1. gas-phase reaction V(NEt2)4 → V(NEt2)3 + NEt2: PBE0-D3(BJ) reactant V-N distance to the leaving group 1.863 Å, total Wiberg-Mayer bond order to the leaving ligand 0.93, relaxed force constant of the cleaved bond, before cleavage 311 N/m, Bader fragment charge of the leaving ligand before dissociation -0.49 e, unrelaxed electronic dissociation energy 329 kJ/mol
2. gas-phase reaction VCl3(NHMe) → VCl3 + NHMe: PBE0-D3(BJ) reactant V-N distance to the leaving group 1.781 Å, total Wiberg-Mayer bond order to the leaving ligand 1.27, relaxed force constant of the cleaved bond, before cleavage 415 N/m, Bader fragment charge of the leaving ligand before dissociation -0.25 e, unrelaxed electronic dissociation energy 304 kJ/mol